First-principles data

Formula  Case  Theory  Remark  Result
silanol-terminated SiO2(101) in the α-cristobalite structure, αOH = 4.9 OH/nm² (single silanols only)  reaction O-SiH2(NEt2)* + O3 → O-SiH2(NEtCHMe-OOOH)* (oxidant's insertion; following O-H* + SiH2(NEt2)2 → O-SiH2(NEt2)* + HNEt2; the grafted Si is bonded to one O of the surface), 1.63 nm² cell  HSE06-D3(BJ)//r2SCAN+rVV10 with a ωB97M-V cluster correction  not checked against measurements; one determinant describes ozone poorly; other bonds change too  activation barrier (from an intermediate) 0.37 eV
Br-terminated Ge(100)-(2×1) (one Br per dimer atom)  etch step (*Ge)GeBr3 + HCl(g) → *GeH + GeBr3Cl(g) (HCl breaking the last Ge-Ge back bond; once the site has reacted with 2 Br2), 1.28 nm² cell  HSE06-D3(BJ)//r2SCAN+rVV10  r2SCAN+rVV10 missed its lab check on barriers; a barrierless path may exist; a higher saddle may lie on the way; includes the strain of a crowded layer; other bonds change too; the saddle covers only a later part of the step  activation barrier (from the start of the path) 0.97 eV; transition-state energy (relative to the separated reactants) -0.01 eV
amorphous Si3N4 with 4.3 F and 4.3 NH per nm²  etch step H(g) → H (on the site's neighbour N), with the surface's Si-N parted (the first reaction of H• near the Si-N back bond of (*N)2SiF2; once the site has reacted with 1 HF), near the site: one N that starts bonded to Si at 1.72, Si at 1.74 and Si at 1.77 Å, 1.16 nm² cell  HSE06-D3(BJ)//r2SCAN+rVV10  this method missed its lab check on barriers; another bond may react more easily; its edge-sharing tetrahedra may be unusually reactive; one patch of a glass that a learned potential made; one site of one small amorphous model; semilocal DFT tends to lower or remove radicals' barriers; the surface is metastable, as it has a lower form  activation barrier (from the adsorbed state) 0.62 eV; transition-state energy (relative to the separated reactants) 0.58 eV; reverse barrier 0.79 eV; overall barrier (largest rise from any state to a later one) 0.62 eV